Calculated properties

Formula; Space group; Case; Functional; Remark; Result
cubic Sc2O3; Ia-3; Mg on Sc's site next to N on O's site, in its lowest form at each charge; HSE; not checked against measurements; "transition level ε(2+/+) measured from the VBM 2.16 eV; pressure coefficient of the (+2/+1) transition level relative to the valence band maximum -25 meV/GPa; pressure coefficient of EC − ε(+2/+1) 33 meV/GPa"
baddeleyite (zirconium dioxide); -; ruthenium-for-zirconium substitution, charge -1, spin 1/2, about C1 symmetry, nucleus: Zr with 7 O at 2.05 to 2.27 Å, 3.17 Å from the atom with the most spin; DD-PBE0 on HSE06 geometries; "hardly checked against measurements for such a metal; the isotropic part is numerically unsure by about 3 MHz; the isotropic part lacks core polarization"; ⁹¹Zr isotropic hyperfine coupling constant -12.4 MHz
silicon carbodiimide nitride; Aea2, No. 41; interstitial phosphorus atom; r²SCAN; "the spin is unsure; a lower state may be missing"; "unpaired electron count at charge -3 0.0; μ_P in the PAW sphere at defect charge state q = +2 0.37 Bohr magnetons; μ_P in the PAW sphere at defect charge state q = 0 0.36 Bohr magnetons; μ_P in the PAW sphere at defect charge state q = -2 0.38 Bohr magnetons"
pre-reactive complex for gas-phase ligand exchange between SnH(CH3)3 and BH3 to form SnH2(CH3)2 and BH2CH3; -; spin multiplicity 1; PBE0-D3(BJ)//ωB97X-D3(BJ); not checked against measurements; relative enthalpy at 298 K (vs. separated reactants) -92.9 kJ/mol
hydroxylated α-Al2O3(0001) with 15.3 bridging OH/nm²; -; "reaction (O)2Al(OiPr)* + H2O → (O)2Al(OH)* + iPrOH (co-reactant's ligand exchange; following O-H* + AlMe2(OiPr) → O-AlMe(OiPr)* + CH4 and then O-H* + O-AlMe(OiPr)* → (O)2Al(OiPr)* + CH4; the grafted Al is bonded to two O and one OH of the surface), surface cell area 1.37 nm²"; RPBE//r²SCAN+rVV10; r2SCAN+rVV10 missed its lab check on barriers; "surface reaction barrier from the adsorbed reactant, E_act 0.82 eV; ETS relative to separated reactants 0.55 eV; energy barrier of the reverse surface reaction, from adsorbed products 0.04 eV; overall energy barrier including desorption (largest rise from any state to a later one) 0.82 eV"
O vacancy next to 2 substitutional N on 2 neighboring O sites, near the interface of amorphous HfO2 on amorphous In3GaZn2O8; -; z = 0.1 Å into amorphous HfO2, with z = 0 at interface 1; HISS; "one site in one model; a metastable level in HSE06; involves a charge at which two N have bonded as N2 or its anion; the defect moves or rebonds away from this site; an unsure charge correction; the same calculation in HSE06 missed its lab check"; (+5/+4) charge transition level above the VBM of amorphous In3GaZn2O8 2.16 eV
a-In-Ga-O (cation ratio In:Ga = 3:1); -; O atom (neighbours In at 2.13 Å (which has 6 O), In at 2.21 Å (6 O), In at 2.31 Å (6 O), In at 2.64 Å (7 O)), defect-free quenched configuration #8, spectral broadening 1 eV, measured ZnO peak used as the energy calibration standard; r²SCAN with a full core hole; "not checked against measurements; a learned potential made the glass"; "absolute height of the 1st of 2 peaks in the oxygen K-edge absorption spectrum 1.16 Mb; peak absorption cross section at the oxygen K edge (2nd peak out of 2) 0.82 Mb"
the second intermediate in the aqueous cleavage of the Si-O bond of Si(OSiH3)F2-OSiH3 (a cluster model of SiO2) by water; -; "4 further explicit waters, in pure water, associative path; at this point: adduct"; B3LYP-D4/C-PCM; -; Si–O(leaving group) distance 1.661 Å
wurtzite BeO; P63mc; interstitial H, net spin 0 μB at charge +1 and 1 μB at charge 0, in a metastable form at charge +1; HSE; "one charge is never the lowest (negative U); one vibration describes it poorly; from an extrapolated curve; such barriers missed their lab check, and real ones can be far lower"; "Eb,n (classical, CC diagram, q = +1 before capture) 0.02 eV; activation barrier for capture of an electron at charge +1, Marcus model 0.00 eV"
amorphous In-Ga-Zn-O (In:Ga:Zn = 2:1:3); -; "O atom (neighbours Zn at 1.90 Å (which has 2 O), Zn at 1.96 Å (4 O), Zn at 2.03 Å (5 O), Zn at 2.08 Å (4 O); 2.83 Å from the defect) at an O vacancy (charge 0; the missing O was bonded to 1 In and 2 Zn; nearest metals Zn at 1.2 Å, In at 1.8 Å, Zn at 2.5 Å, Zn at 3.3 Å and Zn at 3.3 Å), 1 eV smearing, energy calibration from the experimental ZnO peak position"; r²SCAN with half a core hole; "such values missed their lab check; a learned potential made the glass"; "O K-edge absorption threshold (taken at a cross-section of 0.25 Mb) 531.78 eV; O K-edge XAS intensity-weighted average energy (IWAE, 528–548 eV) 538.57 eV; O K-edge XANES peak energy (peak 1 of 2) 536.8 eV; O K-edge XAS peak position (peak 2 of 2) 544.8 eV"
carbon; Fd-3m, No. 227; interstitial copper atom, q = -2, S = 1/2, n_def = 1 × 10²⁰ cm⁻³, no scattering by free electrons or holes; HSE06 (partly with r²SCAN force constants) + T-matrix and Boltzmann transport; "the same calculation in r2SCAN missed its lab check on dopants that give free carriers; leaves out scattering by the defect's spin or reorientation; from a small supercell, whose images affect the defect strongly"; "loss of lattice thermal conductivity (LTC) at 300 K 86 %; extra thermal resistivity at T = 300 K 2.3 m K/kW"
hafnia; Pca2_1, No. 29; lanthanum-for-hafnium substitution, charge +2, spin 3/2, about C1 symmetry, nucleus: O with 3 Hf at 2.08 to 2.30 Å and 1 O at 2.26 Å, 2.79 Å from the atom with the most spin; r²SCAN on HSE06 geometries; "a lower, rearranged state exists; the ground state is unsure; the defect's images may have set the spin's place; the electron may be partly the host's own"; "¹⁷O CQ -7.31 MHz; Voronoi spin population of the atom 0.463 electrons"
cubic yttria; Ia-3, No. 206; nitrogen-for-oxygen substitution complexed with a germanium-for-yttrium substitution, charge 0, on the Y site with 6 O at 2.25 to 2.33 Å, atom: Y with 5 O at 2.17 to 2.41 Å and 1 N at 2.44 Å, 2.4 Å from the defect; r²SCAN ΔSCF; such values missed their lab check, which had only other elements; "Y 3d core-level shift relative to the same site in the perfect crystal -0.33 eV; Y 3d core-level binding energy shift relative to the average over Y sites in the perfect crystal -0.35 eV; initial-state term of ΔEB(Y 3d) (defective minus perfect crystal, same site) -0.22 eV; screening contribution to the Y 3d binding-energy shift with respect to the corresponding site in the pristine crystal -0.11 eV"
bare Ge(100) p(2×2) surface with tilted dimers; -; intact adsorbed CO, adsorbate coverage of 0.78 per nm²; r²SCAN on r²SCAN+rVV10 geometries; -; vacuum level (VL) shift due to the adsorbate, referenced to the adsorbate-free surface -0.07 eV
clean ZrN(100) surface; -; ordered monolayer of the thiol C6H6S (R-SH → RS* + ½ H2, R = phenyl); optB88-vdW on rev-vdW-DF2 geometries; "not checked against measurements; a small difference, which magnifies errors"; "incremental reaction energy per added molecule (3.18 → 3.82 nm⁻², negative if exothermic) -1.7 eV; incremental reaction energy per added molecule (3.82 → 4.77 nm⁻², negative if exothermic) -1.6 eV"
N vacancy near the interface of SiO2 on Si3N4 (model 2); -; d = 4.9 Å from interface 2 into a-Si3N4, local coordination 3 × Si; HSE; "one site in one model; a metastable level; the carrier is trapped on other atoms nearby; its rebonding leaves an atom further out short of a bond; this method missed its lab check"; offset ΔQ of the potential energy minima in the configuration coordinate diagram, +3/+2 3.6 amu^½ Å